With r²SCAN, we obtain for a Ga atom (with a share of the trapped electrons; neighbours O at 1.89, 1.97 and 1.99 Å; nearest metal Zn at 2.37 Å; 2.51 Å from the defect) at interstitial H (charge -1; as a hydroxyl; nearest metals Ga at 2.4 Å, Ga at 2.4 Å, Ga at 2.4 Å, Ga at 2.5 Å and Ga at 2.8 Å) in non-crystalline In–Ga–Zn oxide with [In]:[Ga]:[Zn] = 1:4:1 (remark: such values missed their lab check; a learned potential made the glass; it may ionize in a larger cell; metals trap two of the electrons, and in HSE06 such forms are almost never as stable as charge +1) a NQCC C_Q for Ga-71 of -28.6 MHz and a η (EFG) of 0.18.
With LAK on r2SCAN geometries, we obtain for a Ga atom (bonded to 5 O; 2.70 Å from the defect) at interstitial H (charge +1; as a hydroxyl; nearest metals Zn at 2.6 Å, Ga at 2.7 Å, Zn at 2.8 Å, Zn at 2.8 Å and In at 2.9 Å) in non-crystalline In–Ga–Zn oxide with [In]:[Ga]:[Zn] = 5:1:6 (remark: such values missed their lab check; a learned potential made the glass) a NQCC C_Q for Ga-71 of 27.6 MHz.
Calculations on a Ga atom (bonded to 4 O; 3.60 Å from the defect) at an O vacancy (charge +2; the missing O was bonded to 1 Ga and 2 Zn; nearest metals Zn at 2.6 Å, Zn at 2.8 Å, Zn at 2.9 Å, Ga at 2.9 Å and Ga at 3.5 Å) in amorphous InGaZnO4 with r²SCAN (remark: such values missed their lab check; a learned potential made the glass; the sign means little, as η is near 1) yield a NQCC C_Q for Ga-71 of 19.7 MHz and a η (EFG) of 0.98.
With HSE06 on r2SCAN geometries, we obtain for a Ga atom (bonded to 4 O at 1.82 to 1.86 Å) in gallium zinc oxide (amorphous, 1 Ga per 2 Zn) (defect-free quenched configuration #2) (remark: such values missed their lab check; a learned potential made the glass) a NQCC C_Q for Ga-71 of 7.9 MHz.